First-principles data

WSeS (Pnma)
functional: r²SCAN+rVV10
density: 8.35 g/cc
cohesive energy (E_coh): 5.49 eV/atom

pyrite-type PtSb2
functional: r²SCAN+rVV10
density: 10.71 g/cc
energy relative to competing phases: -199 meV per atom
cohesive energy (E_coh): 4.43 eV/atom
D(E_F): 0.04 per eV per atom
observed: density = 10.97 g/cm³ (geversite, X-ray density)

ErCsS2 (R-3m)
functional: r²SCAN+rVV10
density: 5.42 g/cc
energy relative to competing phases: -85 meV per atom

AlInF6 (R-3)
functional: r²SCAN+rVV10
density: 4.44 g/cc
energy relative to competing phases: 2 meV per atom
cohesive energy (E_coh): 4.84 eV/atom

ThY3P4 (Pm-3m)
functional: r2SCAN meta-GGA
density: 5.47 g/cc
energy relative to competing phases: 7 meV per atom
cohesive energy (E_coh): 5.83 eV/atom
D(E_F): 0.21 per eV per atom

Na2CO3 (C2/m)
functional: r²SCAN+rVV10
density: 2.66 g/cc
cohesive energy (E_coh): 5.00 eV/atom
observed: density = 2.54 g/cm³ (natrite), cohesive energy = 2809.5 kJ/mol (enthalpy of atomisation at 298 K)

MnBrCl (Pmm2)
functional: r²SCAN+rVV10
density: 3.40 g/cc
cohesive energy (E_coh): 3.45 eV/atom

Li2SO4 (Cmcm)
functional: r2SCAN meta-GGA
density: 2.69 g/cc
energy relative to competing phases: 34 meV per atom
cohesive energy (E_coh): 4.50 eV/atom
observed: Li2SO4 (monoclinic, P21/c): density = 2.22 g/cm³

AgCaP3O9 (P-1)
functional: r2SCAN meta-GGA
density: 3.59 g/cc
energy relative to competing phases: -7 meV per atom
cohesive energy (E_coh): 5.27 eV/atom

K3Ir4Sn4 (I-43m)
functional: r²SCAN+rVV10
density: 8.50 g/cc
energy relative to competing phases: 72 meV per atom
cohesive energy (E_coh): 4.46 eV/atom
D(E_F): 0.64 per eV per atom

MnOBr (Pmmn)
functional: r²SCAN+rVV10
density: 4.73 g/cc
energy relative to competing phases: 76 meV per atom
cohesive energy (E_coh): 4.17 eV/atom
D(E_F): 0.32 per eV per atom

TlLiO2 (R-3m)
functional: r²SCAN+rVV10
density: 6.84 g/cc
energy relative to competing phases: 515 meV per atom
cohesive energy (E_coh): 3.22 eV/atom

AlKCs2O3 (C2/m)
functional: r2SCAN meta-GGA
density: 4.32 g/cc
cohesive energy (E_coh): 4.15 eV/atom

Ruddlesden–Popper Ti3La2K2O10
functional: r2SCAN meta-GGA
density: 4.90 g/cc
energy relative to competing phases: -5 meV per atom
cohesive energy (E_coh): 6.38 eV/atom

YCaS2 (P4/nmm)
functional: r2SCAN meta-GGA
density: 3.66 g/cc
energy relative to competing phases: 7 meV per atom
cohesive energy (E_coh): 5.39 eV/atom
D(E_F): 0.22 per eV per atom

U2SiAs (Cmcm)
functional: r2SCAN meta-GGA
density: 10.01 g/cc
cohesive energy (E_coh): 5.34 eV/atom
D(E_F): 0.78 per eV per atom

InSr2N (Cmcm)
functional: r2SCAN meta-GGA
density: 4.83 g/cc
energy relative to competing phases: 18 meV per atom
cohesive energy (E_coh): 3.34 eV/atom
D(E_F): 0.36 per eV per atom

pyrochlore La2Hf2O7 (Fd-3m)
functional: r²SCAN+rVV10
density: 8.00 g/cc
energy relative to competing phases: -72 meV per atom
cohesive energy (E_coh): 7.70 eV/atom
observed: density = 7.84 g/cm³ (pyrochlore)

Os3Ce (Pm-3m)
functional: DFT (PBE)
density: 17.44 g/cc
energy relative to competing phases: 448 meV per atom
cohesive energy (E_coh): 7.12 eV/atom
D(E_F): 1.05 per eV per atom

Hg4Nb2Ta8C5 (R-3m)
functional: r2SCAN meta-GGA
density: 13.74 g/cc
D(E_F): 0.29 per eV per atom

ScCoRa3O6 (Aea2)
functional: r2SCAN meta-GGA
density: 7.58 g/cc
cohesive energy (E_coh): 5.38 eV/atom

KTh2PaAs4 (R-3m)
functional: r2SCAN meta-GGA
density: 7.35 g/cc
cohesive energy (E_coh): 5.09 eV/atom
D(E_F): 0.337 per eV per atom

Zr4Pt4Ga2SbTe (I-4), no spin
functional: r2SCAN meta-GGA
density: 10.15 g/cc
cohesive energy (E_coh): 5.69 eV/atom
D(E_F): 0.505 per eV per atom

YSnSbO6 (Pna21)
functional: r2SCAN meta-GGA
density: 6.36 g/cc
energy relative to competing phases: 5 meV per atom
cohesive energy (E_coh): 5.37 eV/atom